First-principles data

[r2SCAN] CaRuPtGe2 [I-4m2]: imaginary part of the dielectric constant due to interband transitions at 3 eV = 12, imaginary part of the dielectric constant due to interband transitions at 5 eV = 6.8